First-principles data

Task: estimate the HSE result for Lu substituting for Hf in HfV2O7 in Pa-3 (1 in 4).
Answer: net spin moment of the cell 1 μB and largest spin moment on one atom 0.073 μB

Q: What does HSE give for the (11-20) surface of SrVZnF6 in P312 (5.4 Å film)?
A: The net moment is 0.3 μB per atom.

Task: estimate the r²SCAN+rVV10 result for tungsten-site indium in MnP-type tungsten phosphide (1 in 16).
Answer: density of states within about 0.4 eV of the Fermi level 0.438 states/eV per atom

Task: estimate the PBEsol+DMFT result for CoIn2NiSb2 in R3m.
Answer: largest lasting moment of a d shell in the paramagnet 0.132 μB, largest instantaneous moment of a d shell 1.351 μB and mass enhancement of the quasiparticles 1.235